{"formula": "amorphous In-Ga-Zn oxide (In:Ga:Zn = 2:1:1)", "case": "Ga atom (bonded to 4 O at 1.83 to 1.89 Å), defect-free, quenched sample 5", "xc": "r2SCAN meta-GGA", "remark": "such values missed their lab check; a learned potential made the glass", "quadrupole coupling C_Q of ⁷¹Ga [MHz]": -16.7, "field-gradient asymmetry η": 0.60}
{"formula": "a-Ga2O3", "case": "Ga atom (bonded to 4 O; to 5 O without the defect; 2.47 Å from the defect) at interstitial H (charge +1; as a hydroxyl; nearest metals Ga at 2.4 Å, Ga at 2.5 Å, Ga at 2.5 Å, Ga at 2.7 Å and Ga at 2.8 Å)", "xc": "LAK on r2SCAN geometries", "remark": "such values missed their lab check; a learned potential made the glass", "quadrupole coupling C_Q of ⁷¹Ga [MHz]": 12.2}
{"formula": "amorphous InGaZnO4", "case": "Ga atom (bonded to 4 O; 3.87 Å from the defect) at an O vacancy (charge 0; the missing O was bonded to 1 In, 1 Ga and 2 Zn; nearest metals In at 1.7 Å, Zn at 1.9 Å, Zn at 2.1 Å, Ga at 2.6 Å and In at 3.3 Å)", "xc": "HSE06 on r2SCAN geometries", "remark": "such values missed their lab check; a learned potential made the glass", "quadrupole coupling C_Q of ⁷¹Ga [MHz]": 25.8}
{"formula": "amorphous In-Ga-Zn oxide (In:Ga:Zn = 1:1:4)", "case": "Ga atom (bonded to 4 O at 1.83 to 1.91 Å), defect-free, quenched sample 2", "xc": "LAK on r2SCAN geometries", "remark": "such values missed their lab check; a learned potential made the glass", "quadrupole coupling C_Q of ⁷¹Ga [MHz]": -9.4}
{"formula": "amorphous oxide with a metal composition of In:Ga:Zn = 1:4:1", "case": "Ga atom (bonded to 5 O at 1.85 to 2.04 Å), quenched, defect-free, sample ID 2", "xc": "LAK on r2SCAN geometries", "remark": "such values missed their lab check; a learned potential made the glass", "quadrupole coupling C_Q of ⁷¹Ga [MHz]": -8.9}
{"formula": "amorphous In-Ga-Zn oxide (In:Ga:Zn = 3:1:2)", "case": "Ga atom (bonded to 4 O; 3.77 Å from the defect) at an O vacancy holding one H (charge +1; as H on metal; the missing O was bonded to 3 In; nearest metals In at 2.1 Å, In at 2.2 Å, In at 2.6 Å, Zn at 3.3 Å and Zn at 3.5 Å)", "xc": "HSE06 on r2SCAN geometries", "remark": "such values missed their lab check; a learned potential made the glass", "quadrupole coupling C_Q of ⁷¹Ga [MHz]": 25.3}
{"formula": "In-Ga-O in the amorphous phase (In:Ga at. ratio 1:2)", "case": "Ga atom (neighbours O at 1.91, 1.92, 1.94, 1.95 and 1.99 Å; nearest metal Ga at 2.92 Å; 2.41 Å from the defect) at interstitial H (charge +1; as a hydroxyl; nearest metals Ga at 2.4 Å, Ga at 2.4 Å, Ga at 2.7 Å, Ga at 2.8 Å and Ga at 3.0 Å)", "xc": "HSE06 on r2SCAN geometries", "remark": "such values missed their lab check; a learned potential made the glass; includes a lasting rearrangement of the glass", "quadrupole coupling C_Q of ⁷¹Ga [MHz]": 20.3, "field-gradient asymmetry η": 0.25}
{"formula": "Ga-Zn-O in the amorphous phase (Ga:Zn at. ratio 1:2)", "case": "Ga atom (bonded to 4 O; 2.29 Å from the defect) at interstitial H (charge -1; as a hydroxyl; nearest metals Ga at 2.3 Å, Zn at 2.4 Å, Ga at 2.7 Å, Ga at 2.8 Å and Zn at 2.9 Å)", "xc": "LAK on r2SCAN geometries", "remark": "such values missed their lab check; a learned potential made the glass; metals trap two of the electrons, and in HSE06 such forms are almost never as stable as charge +1", "quadrupole coupling C_Q of ⁷¹Ga [MHz]": 21.3}